Co$_2$CsF$_6$ [Fd-3m]; r2SCAN; largest atomic moment 2.86 μB; magnetisation 0.00 T; size of the spin polarisation at Fermi level 0.0 %; lead of parallel spins over the best other order -30 meV per magnetic atom
FeInO$_3$ [R3m]; r2SCAN; density 6.18 g/cm³; energy above competing phases 24 meV/atom; cohesive energy 4.86 eV/atom